With optB86b-vdW, we obtain for HfSe (I41md) a volume per atom of 19.2 Å³/atom.
With DFT-HSE06, we obtain for Pt4Ru3Fe (I4/mmm) (remark: not the ground state; doubtful) a volume per atom of 14.4 Å³/atom.
Calculations on NbTiC2 (P-6m2) with MACE-MPA-0 (machine-learned potential) yield a volume per atom of 12.8 Å³/atom.
Calculations on Zn3S2Te (P3m1) (biaxially strained by -1.5% in the (0001) plane) with DFT-r2SCAN yield a volume per atom of 21.9 Å³/atom.
Calculations on Hg2Mg2Se3Te (R3m) (biaxially strained by +1% in the (11-20) plane) with r2SCANh yield a volume per atom of 29.7 Å³/atom.
Calculations on ordered GaAs0.75Sb0.25 (Amm2) with DFT-PBEsol yield a volume per atom of 24.1 Å³/atom.
With SevenNet-l3i5 (machine-learned potential), we obtain for stannite SnCoAg2S4 (biaxially strained by +1.6% in the (100) plane) a volume per atom of 23.1 Å³/atom.
With DFT (LDA), we obtain for Au2YGe2 (I4/mmm) (at a pressure of 9 GPa) a volume per atom of 17.6 Å³/atom.
Calculations on InAg2Lu (Fm-3m) with SCAN yield a volume per atom of 19.8 Å³/atom.
With DFT-PBEsol, we obtain for Zn3HgSe2Te2 (R3m) (+1% uniaxial strain parallel to [1-100]) a volume per atom of 26.7 Å³/atom.
Calculations on ordered Cd0.75Hg0.25S (P-43m) with DFT-r2SCAN yield a volume per atom of 25.5 Å³/atom.
With DFT (LDA), we obtain for In6ZrMg (P4/mmm) a volume per atom of 21.8 Å³/atom.
Calculations on V2NbC (Cmcm) with HSE12s yield a volume per atom of 11.6 Å³/atom.
With r2SCAN+rVV10, we obtain for Ir2ZrHfAs2 (P-4m2) a volume per atom of 18.8 Å³/atom.
Calculations on Mg4NbPN6 (Cm) with optPBE-vdW yield a volume per atom of 12.3 Å³/atom.
Calculations on CoPdNiCs2S4 (C2/m) with N12 yield a volume per atom of 25.1 Å³/atom.
With DFT-r2SCAN, we obtain for NbHfAgO5 (C2/c) a volume per atom of 15.7 Å³/atom.
Calculations on ZnCdMgSe3 (Cm) with DFT (LDA) yield a volume per atom of 24.7 Å³/atom.
With r2SCAN+SOC, we obtain for Zr2Hf (P6/mmm) a volume per atom of 22.6 Å³/atom.
Calculations on Ga2AlGe (P4/mmm) with DFT-HSE06 yield a volume per atom of 17.9 Å³/atom.
With HSEsol, we obtain for FePt2Ni (P4/mmm) (-1.5% uniaxial strain along [001]) a volume per atom of 13.3 Å³/atom.
With DFT-r2SCAN, we obtain for ordered Ba0.5Ca0.5F (C2/m) a volume per atom of 26.3 Å³/atom.
Calculations on Cs2N3I (P4/mbm) with rMS-RPBEl yield a volume per atom of 36.0 Å³/atom.
With DFT-r2SCAN, we obtain for Al3V4 (I4/mmm) a volume per atom of 14.2 Å³/atom.